Within CCSD(T)//ωB97X-D3(BJ), the gas-phase reaction e + SnHCl3 → SnHCl2 + Cl⁺ + 2e (remark: not checked against measurements) is found to have a minimum energy thermochemically required for the reaction at 0 K of 16.66 eV.

Within ωB97X-D3(BJ), gaseous OsF4⁺ (quartet, cation of: osmium tetrafluoride) (remark: a ground state's spin is unsure) is found to have a Hirshfeld atomic charge of Os of 1.19 e, a Hirshfeld partial charge on each fluorine atom of -0.05 e, a Hirshfeld N_α − N_β for the Os atom of 2.36 and a Hirshfeld ρ_s per F atom of 0.16.

the Ge–H bond-breaking reaction of GeH(SiH3)2–H, a cluster model for SiGe, with OH⁻(aq) (3 additional explicit water molecules, 1 M etchant, direct pathway without adduct formation) was studied in r2SCAN-D4/SMD//B3LYP-D4 (remark: this method missed its lab check), where its ΔG of the reactant complex vs. separated reactants (25 °C) equals 33.7 kJ/mol, its Gibbs free energy of activation for Ge–O bond formation, Ge–H bond cleavage and H transfer at 25 °C relative to the separated reactants equals 113.2 kJ/mol and its relative Gibbs energy of the post-reaction complex (25 °C, separated reactants as zero) equals 16.3 kJ/mol.

A Ga atom (with a share of the trapped electrons; neighbours O at 1.88, 1.93 and 1.95 Å; nearest metal Zn at 2.55 Å; 1.63 Å from the defect) at an O vacancy (charge 0; the missing O was bonded to 1 In, 1 Ga and 2 Zn; nearest metals Ga at 1.6 Å, Zn at 1.8 Å, In at 2.2 Å, Zn at 2.6 Å and Ga at 3.5 Å) in amorphous InGaZnO4 with a low mass density of 5.53 g cm⁻³ was studied in r²SCAN (remark: not checked against measurements; a learned potential made the glass; with the core hole its sign may differ), where its initial-state contribution to the Ga 1s binding energy shift from the average over Ga atoms in the defect-free film equals 0.12 eV and its initial-state contribution to the Ga 1s binding energy shift, referenced to the same atom with no defect present equals 0.09 eV.

Within HSE, the Au-F pair (Au_Si–F_i) in elemental silicon-I (charge 0, spin 1, about Cs symmetry, nucleus: Si with 4 Si at 2.36 Å, 3.71 Å from the atom with the most spin, mean of 4 alike) (remark: the ground state is unsure) is found to have a Voronoi spin population of the atom of 0.023 electrons, an integrated s spin density inside the atomic PAW sphere of 0.002 electrons, a spin-up minus spin-down p occupation in the atom's PAW sphere of 0.008 electrons and a d-orbital spin population in the atom's PAW sphere of 0.001 electrons.

Within ωB97M-V//ωB97X-D3(BJ), gaseous Zn(NH2) (name: amidozinc) is found to have a Zn(4s) character of the hole left by vertical ionisation of 62 %, a N(2p) character of the hole left by vertical ionisation of 23 %, a contribution from outside the free atoms' occupied shells to the orbital emptied by vertical ionisation of 12 % and a root-mean-square orbital radius r_rms of the electron removed by vertical ionization of 1.8 Å.

hydrogen interstitial defect in amorphous In-Ga-Zn oxide of metal composition In:Ga:Zn = 1:1:2 (simulation cell of 162 atoms, sample ID 2) was studied in HSE06 (relaxed in HSE06) (remark: a learned potential made the glass; not checked against measurements; the RPA puts such levels lower in energy), where its +1/-1 charge-state transition level measured downward from the CBM (each charge at its preferred site, non-hydride configurations excluded at -1) equals -0.53 eV and its energy separation E_C − E_T for the +1/-1 transition between the lowest-energy sites of the two charge states equals -0.11 eV.

a 5-atom Au cluster on Ru(0001), with a full layer of H in fcc hollows (unreacted with the surface) was studied in r2SCAN+rVV10 (remark: this method missed its lab check; rests on an intact structure that is metastable against reacting with the surface; the flat form isn't level), where its energy of the heaped or upright form less the flat-lying form equals -0.05 eV.

Within r2SCAN+rVV10, wurtzite ZnS, 180° domain wall, (10-10) wall plane (IDB* zigzag inversion domain boundary, +2% biaxial strain perpendicular to the c axis) (remark: not checked against measurements) is found to have a domain-wall energy of 143.9 mJ/m², an energy barrier for domain-wall motion by one step, per unit area of 216.9 mJ/m², a critical electric field for barrier-free rigid-wall translation at 0 K of 22 MV/cm and a polarization change across the domain wall of 122.0 μC cm⁻².

the reaction AlH(CH3)Cl* → AlH(CH3)* + Cl* on Al-terminated Al3Ta(110) was studied in rev-vdW-DF2 (remark: this method missed its lab check; the top lies below the separated reactants or products), where its activation barrier relative to the adsorbed reactant equals 0.39 eV and its apparent activation barrier, referenced to the gas-phase reactant equals -1.61 eV.

OH⁻-induced splitting of Ga(OH)2(H2O)-AsH2 (GaAs model cluster) at its Ga–As bond under aqueous conditions (no further explicit waters, etchant at 1 mol/L, hydrolysis) was studied in LC-ωPBE-D3(BJ)/SMD//B3LYP-D4 (remark: this method missed its lab check; the metal has fewer neighbors than in many solids, so may react far more easily than its film; the metal may hold too few waters; with so few waters the separated reactants lie too high, so the etchant seems too reactive; ωB97M-V's barriers on metals are below measured ones), where its maximum Gibbs energy rise from the reactants or any minimum to a later transition state at 25 °C equals 93.6 kJ/mol and its common logarithm of the transition-state theory (TST) rate per bond per second in 1 molar etchant at 25 °C equals -3.6.

A C atom (bonded to 1 F at 1.39 Å and 3 C at 1.63 Å; bonded to the added F; 0.9 Å into the 4H-SiC from the interface at the Si face (0001) of 4H-SiC) at a C dangling bond (backed by three C, a C on a Si site of the top layer) with added F (charge 0; 0.2 Å into the 4H-SiC from the interface at the Si face (0001) of 4H-SiC) in a stack of model 4 of the polar SiO2/4H-SiC interfaces was studied in PBEsol ΔSCF on HSE06 geometries (remark: atoms' shifts narrowly missed their lab check; one small model of the interface), where its C 1s chemical shift relative to the same atom in the absence of the defect equals 2.07 eV, its initial-state C 1s binding energy shift relative to the same atom in the defect-free structure equals 2.05 eV and its final-state term of ΔE_B(C 1s) relative to the same atom in the defect-free model equals 0.02 eV.